{"formula": "ordered Mg0.25Hg0.75Te", "sg": "#156", "xc": "LDA", "volume [Å³/atom]": 33}
{"formula": "ordered BaScAs0.25P0.75", "sg": "#107", "xc": "MACE-MPA-0 (machine-learned potential)", "volume [Å³/atom]": 33}
{"formula": "TaMn4Ru", "sg": "F-43m", "xc": "GGA-PBEsol", "volume [Å³/atom]": 12}
{"formula": "ordered SrZn2Al0.5In0.5Si", "sg": "#5", "xc": "vdW-DF-C09", "volume [Å³/atom]": 20}
{"formula": "HfPt5Al4", "sg": "P4/mmm", "xc": "SevenNet-0 (machine-learned potential)", "volume [Å³/atom]": 15}
{"formula": "Cs3RbAuI2Cl", "sg": "#6", "xc": "r²SCAN", "volume [Å³/atom]": 50}
{"formula": "Zr2Ge", "sg": "I4/mcm", "xc": "mBEEF", "volume [Å³/atom]": 20}
{"formula": "CuHg2GaTeS3", "sg": "#1", "xc": "HISS+SOC", "volume [Å³/atom]": 24}